First-principles data

Calculations on an O atom (bonded to 1 In and 3 Zn; 3.10 Å from the defect) at an O vacancy (charge 0; the missing O was bonded to 1 Ga and 3 Zn; nearest metals Zn at 1.7 Å, Zn at 1.8 Å, Ga at 1.8 Å, Zn at 2.6 Å and In at 3.4 Å) in amorphous InGaZnO$_4$ with r²SCAN (remark: such values missed their lab check; a learned potential made the glass) yield a ¹⁷O C_Q of -1.84 MHz and an electric field gradient asymmetry parameter of 0.41.